Task: estimate the WC result for cubic AlCu₂Ti (Fm3̄m).
Answer: density of states within about 0.4 eV of the Fermi energy 0.457 states/eV per atom

Task: estimate the DFT (r2SCAN) result for triclinic Sc₃MgN (P1).
Answer: lattice parameter a 3.217 Å, unit-cell edge length b 5.595 Å and c lattice constant 10.72 Å

Task: estimate the DFT (r2SCAN) result for a neutral W vacancy defect (site 2 of 3) in trigonal MoW₃SeTe₇ (P3m1) (36 atoms per supercell, pure elements as reference) (remark: doubtful: it includes the strain energy of another functional's geometry).
Answer: formation energy 3.07 eV

Task: estimate the hybrid DFT (HSE06) result for rhombohedral Y₂LaB₆ (R3̄m).
Answer: density of states within about 0.4 eV of the Fermi energy 0.298 states/eV per atom and E_mix (ref. YB₂ and LaB₂, both P6/mmm) 46.02 meV/atom

Q: What does DFT (r2SCAN) give for a Cl dopant on a Se site (site 1 of 2) in monoclinic SnHgCu₂SSe₃ (Cm) (1/12 substitution)?
A: The energy of substitution is 0.17 eV.

Task: estimate the DFT (r2SCAN) result for a neutral Ga vacancy defect in tetragonal Ga₂ZnCuLa (I4̄m2) (25 atoms per supercell).
Answer: density of states within about 0.4 eV of the Fermi energy 0.497 states/eV per atom

Task: estimate the PET-OMat-S (machine-learned potential) result for tetragonal Ga₃AlMn₄Ge₄ (I4mm).
Answer: E_form -0.16 eV per atom

Q: What does SOGGA give for a Pd dopant on a Ni site in hexagonal Ni₂ZrSb (P6₃/mmc) (1/16 substitution)?
A: The density of states within about 0.4 eV of the Fermi energy is 0.605 states/eV per atom.

Q: What does HLE17 give for a neutral Cu interstitial in Cs2ZnSi (Cmcm) (32-atom cell)?
A: The net spin magnetic moment per cell is 1.003 μ_B and the largest single-site spin moment (m_max) is 0.126 μ_B.

Q: What does hybrid DFT (HSE06) give for neutral Ga on the Al site in monoclinic Al₂Ga₃Sr₃ (P2₁/m) (32 atoms per supercell)?
A: The density of states within about 0.4 eV of the Fermi energy is 0.278 states/eV per atom.

Task: estimate the hybrid DFT (HSE06) result for a (010) slab of orthorhombic CdBe₂Se₃ (Fdd2) (11.6 Å thin film).
Answer: surface energy γ 0.35 J m⁻²

Q: What does rVV10 give for a two-dimensional crystal of monoclinic Mo₂NbSe₆ (Cm) (2-layer-thick film)?
A: The density of states within about 0.2 eV of the Fermi energy is 0.511 states/eV per atom.

Q: What does LDA+SOC give for trigonal U₂PN₂ (P3̄m1)?
A: The total magnetic moment per atom is 0.17 μB/atom.

Q: What does PET-OMAD-S (machine-learned potential) give for a (101̄0) slab of hexagonal AlAuCa (P6̄2m) (18.5 Å thin film)?
A: The surface energy γ is 0.87 J m⁻².

Q: What does hybrid DFT (HSE06) give for monoclinic YbLaH₂O₄ (Pm)?
A: The hole effective mass (harmonic mean over directions) is 1.890 m_e.

Q: What does DFT-PBEsol give for a neutral W vacancy in Zr2WTi2C5 (R3m) (40-atom cell)?
A: The density of states within about 0.4 eV of the Fermi energy is 0.255 states/eV per atom.

Q: What does HSE12s give for a (010) slab of monoclinic La₃PSe₂ (C2/m) (12.7 Å thin film)?
A: The workfunction is 2.52 eV.

Q: What does DFT (r2SCAN) give for a Ca dopant on a Sr site (12-fold site) in monoclinic Sn₂Zn₂Sr₃ (C2/m) (1/15 substitution)?
A: The lattice parameter a is 6.696 Å, the unit-cell edge length b is 19.24 Å, the c lattice constant is 4.593 Å, the ⟨dNN⟩ (dopant site, 12-fold coordination) is 3.551 Å and the relative variation of the volume per atom is -0.729 %.

Q: What does PET-OMat-S (machine-learned potential) give for tetragonal HgCaGe (P4/nmm)?
A: The volume is 24.7 Å3/atom.

Task: estimate the DFT (r2SCAN) result for quadruple perovskite Mn₄Cu₃CaO₁₂ (remark: doubtful: the cells may be in different spin or electronic states, so their differences needn't come from the stated change).
Answer: largest single-site spin moment (m_max) 2.710 μ_B

Task: estimate the hybrid DFT (HSE06) result for the (100) surface of MgHg2Zn2Se5 (I-4m2) (8.3 Å film).
Answer: mean NN distance 2.496 Å, slab thickness d between the centres of the outermost atoms 7.004 Å and shortest interatomic distance 2.410 Å

Task: estimate the BEEF-vdW result for a (110) slab of orthorhombic AuScBaTe₃ (Cmcm) (12.5 Å thin film) (remark: doubtful: the cells may differ in a second way, such as a distortion that only some of them made, so their differences needn't come from the stated change).
Answer: valence band maximum below the vacuum level 5.01 eV

Q: What does r²SCAN+rVV10 give for monoclinic Sb₃As₅Se₁₂ (Pm) (remark: doubtful: it includes the strain energy of another functional's geometry)?
A: The E_form is -0.16 eV per atom.

Q: What does MS1 give for a S dopant on a F site (site 2 of 4) in tetragonal barium tetrafluorobromate (I4̄) (1/32 substitution) (remark: doubtful: it includes the strain energy of another functional's geometry)?
A: The energy of substitution is 3.63 eV.